Calculated properties

formula; symmetry; case; functional; remark; result
bare InP(110) surface; -; C atom (bonded to O and 2 C, and to P of the surface) of intact adsorbed hexafluoroacetylacetone (enol), coverage = 0.68/nm2; HSE06 ΔSCF on r2SCAN+rVV10 geometries; its lab check passed, but had no case like this; C 1s BE (vs. E_vac of the adsorbate-free surface, one-point calibration to experiment) 291.92 eV
α-cristobalite SiO2(101) with 4.9 single silanols per nm²; -; "band of the bend of CH bonded to two C and Hf (the 2nd highest in wavenumber of 5 such; 2 modes per cell) at the reacting site after the step O-Hf(C5H5)2Cl* + H2O → O-Hf(C5H5)2(OH)* + HCl (earlier: HfCp2Cl2 binds at O-H and loses Cl as HCl), 1.6 nm² cell"; rev-vdW-DF2; "not checked against measurements; the product may have lower forms"; infrared intensity per cell for polarization perpendicular to the surface 0.1 km/mol
4H-SiC; -; F_C–As_Si center, 4H polytype, charge 0, on the Si site with 4 C at 1.89 to 1.90 Å and the C site with 4 Si at 1.89 Å, atom: As with 3 C at 1.97 to 2.00 Å and 1 F at 2.56 Å, part of the defect; r2SCAN ΔSCF; such values missed their lab check; "As 3d XPS chemical shift vs. As on the Si site (q = +1) -2.00 eV; initial-state component of the As 3d XPS chemical shift, referenced to arsenic substituting for silicon in the +1 charge state -2.02 eV; As 3d XPS shift due to final-state effects (referenced to arsenic substituting for silicon in the +1 charge state) 0.02 eV"
NiAl; Pm-3m; carbon atoms inserted at random interstitial positions, 6.1 for every 100 sites of the host lattice, starting from the site picked by a density functional theory search; LDA on PBEsol geometries; "the interstitials may not be on their most stable site; many interstitials left their starting site; a cell changed shape, which a film might not allow; not fully relaxed"; ΔE per interstitial when the relaxation is started instead from the site chosen by a machine-learned potential 0.03 eV
Co/Si-terminated (110) face of CoSi2 with one germanium atom substituted at a top-layer cobalt site; -; -; rev-vdW-DF2; -; "h_Ge above the clean-surface top atomic plane 0.52 Å; distance of Ge from the ideal lattice position 0.52 Å; shortest d(Ge–Si) 2.63 Å; Bader effective charge of Ge -0.20 e; max. host atom displacement 0.32 Å"
hydroxyl-covered (0001) face of alpha-Al2O3 bearing 15.3 bridged OH groups per square nanometre; -; intact adsorbed Al(iBu)3, coverage = 0.73/nm2; r2SCAN on r2SCAN+rVV10 geometries; -; ΔE_vac (adsorbate-covered minus adsorbate-free surface) 0.79 eV
bare (0001)-oriented ruthenium surface; -; "C atom (bonded to H and 2 C, and to Ru of the surface; C-C 1.43 to 1.46 Å, C-surface Ru 2.22 Å) of intact adsorbed Ru(acac)3, coverage = 0.63/nm2"; PBEsol ΔSCF on r2SCAN+rVV10 geometries; "not checked against measurements; partly dissociated, with a bond stretched by over 18%"; EB(C 1s) + Φ(adsorbate-free surface) − EB(C 1s of C bonded to 4 H in gas-phase CH4) -1.56 eV
Mo3Si; Pm-3n; Sb_Si defect, chemical potentials bounded by the elemental phases or spontaneous vacancy formation, competing compounds not considered; r²SCAN; not checked against measurements; "Sb impurity formation energy in the Mo-rich limit, referenced to bulk Sb 0.64 eV; Sb impurity formation energy in the Si-rich limit, referenced to bulk Sb 1.96 eV"
GaN; -; Pb_Ga defect, charge +1, atom: N with 3 Ga at 1.96 Å and 1 Pb at 2.14 Å, 2.1 Å from the defect; r²SCAN; -; "ground-state Bader charge of N -1.50 e; N Bader charge variation ΔQ with respect to the perfect lattice 0.11 e"
ZnO; -; C_O defect, 1×10²⁰ defects per cm³, +3 charge state, spin 1/2, C relaxed to an interstitial-like position next to its vacated site, excluding scattering by free carriers; HSE06 (partly with r2SCAN force constants) + T-matrix and Boltzmann transport; "the same calculation in r2SCAN missed its lab check on dopants that give free carriers; the defect's scattering is probably a little low; leaves out scattering by the defect's spin or reorientation; the longest shear waves are probably too slow; rough, as an atom is too loosely held to be harmonic"; "average defect scattering rate of 0.5 THz phonons from the force-constant difference alone 110 ns⁻¹; average defect scattering rate of 1 THz phonons from the force-constant difference alone 38 ns⁻¹"
gaseous Co(C2H4)2; -; name: bis(ethylene)cobalt; G0W0@ωB97X-D3(BJ)//ωB97X-D3(BJ); "not checked against measurements; spin-contaminated"; "binding energy of occupied level 7, counted from the highest, with levels of like energy grouped 9.4 eV; binding energy of occupied level 8, counted from the highest, with levels of like energy grouped 9.7 eV; binding energy of occupied level 9, counted from the highest, with levels of like energy grouped 10.4 eV; binding energy of occupied level 10, counted from the highest, with levels of like energy grouped 11.4 eV; binding energy of occupied level 11, counted from the highest, with levels of like energy grouped 11.6 eV; binding energy of occupied level 12, counted from the highest, with levels of like energy grouped 12.8 eV"
solid Ti(C18H15As)2Cl4 (C18H15As has SMILES c1ccc([As](c2ccccc2)c2ccccc2)cc1); -; molecular crystal, space group P-1, 1 formula unit per primitive cell, an ordered model of a disordered crystal; r2SCAN-D4//rev-vdW-DF2; "the same calculation in rev-vdW-DF2 missed its lab check on differences between like compounds; melting and decomposition are ignored; this method overstates metal-organics' vapor pressures, on average over tenfold; a very soft mode may overstate the entropy and pressure"; "log10 of the vapor pressure in Pa at 25 °C -17.0; log10 of the vapor pressure in Pa at 300 °C 2.2; log10 of the vapor pressure in Pa at 350 °C 3.8; log10 of the vapor pressure in Pa at 400 °C 5.2; subl. temp. (VP = 1 mmHg) 571 K"
diamond (C); -; Vac_C–Si_C center, charge 0, spin 1, about D3d symmetry, nucleus: Si with 6 C at 1.98 to 1.99 Å, part of the defect, 1.98 Å from the atom with the most spin; PBEsol on HSE06 geometries; the isotropic part lacks core polarization; "²⁹Si isotropic hyperfine coupling constant 37.1 MHz; b(²⁹Si) (A∥ = a + 2b) -0.88 MHz"
amorphous phase of In-Ga-Zn-O with 4:1:1 cation stoichiometry; -; "In atom (bonded to 5 O; 3.95 Å from the defect) at an O vacancy holding two H (charge +2; as one H on metal and a hydroxyl; the missing O was bonded to 3 In; nearest metals In at 2.1 Å, In at 2.1 Å, In at 2.2 Å, In at 3.0 Å and In at 3.5 Å)"; r²SCAN; "not checked against measurements; a learned potential made the glass; the structure isn't a minimum in HSE06; without the cell's charged background, about 0.2 eV higher per unit of positive charge; with the core hole its sign may differ"; "initial-state ΔBE(In 1s) vs. the In mean in the defect-free film 0.14 eV; In 1s binding energy shift in the initial-state approximation, relative to the same atom without the defect 0.07 eV"
wet-etch step in which HF in water breaks the Ta-O bond of the Ta2O5 cluster model TaO(OH)2-OTaO(OH)2; -; with 2 extra explicit water molecules and 1 M etchant, route where the new group first attaches to the metal; PBE0-D3(BJ)/SMD//B3LYP-D4; "this method missed its lab check; includes the metal's uptake of water; the metal may hold too few waters; forms with a further bridge, which can be much lower, were left out"; "Gibbs free energy of the reactant complex relative to the separated reactants at 25 °C -27.7 kJ/mol; ΔG of the intermediate vs. separated reactants (bond intact, new ligand other than H2O on the metal, 25 °C) -77.9 kJ/mol; Gibbs free energy of the product complex relative to the separated reactants at 25 °C -40.8 kJ/mol"
α phase of the clean GaAs(001)-c(4×4) surface; -; "reaction Sb(CH3)3(g) → Sb(CH3)2* + CH3* (dissociative adsorption; Sb(CH3)2 goes to the Ga atom and CH3 to the As atom) at the two atoms of one dimer (bare Ga and bare As), middle dimer of the dimer group, 1.28 nm² slab cell"; rev-vdW-DF2//r2SCAN+rVV10; not checked against measurements; "adsorption energy before reaction (negative if bound) -0.96 eV; ΔE_rxn from the separated reactants to the product -0.94 eV"